Calculated properties

InAlTe2 (I-42d, No. 122) by DFT-HSE06 => calculated E_g^dir 2.071 eV, direction-averaged hole mass m_h (harmonic mean) 0.488 m₀